Calculated properties

When the Cu_Ga–B_Ga pair in zinc-blende GaAs (F-43m, cubic) (charge -2, atom: As with 1 B at 2.14 Å, 1 Cu at 2.38 Å and 2 Ga at 2.45 to 2.46 Å, 2.1 Å from the defect) is calculated with r²SCAN ΔSCF (remark: such values missed their lab check; one k-point can split like atoms by about 0.3 eV), the binding-energy shift of the As 3d photoemission peak from its position in the defect-free material is -0.70 eV, the initial-state component of the arsenic 3d XPS chemical shift, referenced to the defect-free host is -0.72 eV and the final-state contribution to the As 3d core-level shift relative to the perfect crystal is 0.02 eV.
When the H_i–O_As pair in cubic AlAs (charge +2, atom: As with 4 Al at 2.40 to 2.53 Å, 2.9 Å from the defect) is calculated with r²SCAN ΔSCF (remark: such values missed their lab check; one k-point can split like atoms by about 0.3 eV), the binding-energy shift of the As 3d photoemission peak from its position in the defect-free material is 0.86 eV, the initial-state component of the arsenic 3d XPS chemical shift, referenced to the defect-free host is 0.91 eV and the final-state contribution to the As 3d core-level shift relative to the perfect crystal is -0.05 eV.
When As on Ge's site next to Si on Ge's site in rutile GeO2 (P42/mnm) (charge -1, atom: As with 6 O at 2.02 to 2.05 Å, part of the defect) is calculated with HSE06 ΔSCF on r²SCAN geometries (remark: such values missed their lab check), the As 3d core-level binding energy shift relative to substitutional As on the Ge site in charge state +1 is -2.77 eV.
We ran PBEsol ΔSCF on HSE06 geometries on an As atom (bonded to 1 Al at 2.33 Å and 2 Ga at 2.38 to 2.41 Å; 3.8 Å from the defect's centre; 1.1 Å into the GaAs from the interface) at an As dangling bond (backed by two Ga) (charge -1; 0.5 Å into the GaAs from the interface) in a stack of Al2O3 on GaAs(001) with As termination (remark: atoms' shifts narrowly missed their lab check; one small model of the interface) and found that its defect-induced shift in the As 3d binding energy of the same atom is -0.25 eV, its initial-state As 3d binding energy shift relative to the same atom in the defect-free structure is -0.26 eV and its final-state component of the As 3d CLS vs. the same atom in the defect-free cell is 0.01 eV.
We ran r²SCAN ΔSCF on a Te_As center in CuAu-type InGaAs2 (In and Ga in alternate (001) planes (the real alloy is mostly random), charge +1, atom: As with 2 Ga at 2.48 Å and 2 In at 2.61 to 2.64 Å, 4.2 Å from the defect) (remark: such values missed their lab check; one k-point can split like atoms by about 0.3 eV) and found that its binding-energy shift of the As 3d photoemission peak from its position in the defect-free material is 0.26 eV, its initial-state component of the arsenic 3d XPS chemical shift, referenced to the defect-free host is 0.26 eV and its final-state contribution to the As 3d core-level shift relative to the perfect crystal is 0.00 eV.
When the C_Si–As_Si pair in 4H-SiC (4H polytype, charge +1, on the Si site with 4 C at 1.88 to 1.89 Å, atom: As with 4 C at 1.92 to 1.98 Å, part of the defect) is calculated with r²SCAN ΔSCF (remark: such values missed their lab check), the As 3d core-level binding energy shift relative to substitutional As on the Si site in charge state +1 is -0.05 eV, the As 3d initial-state CLS vs. As_Si (q = +1) is -0.03 eV and the core-hole screening contribution to the As 3d binding-energy shift with respect to substitutional As_Si with charge +1 is -0.02 eV.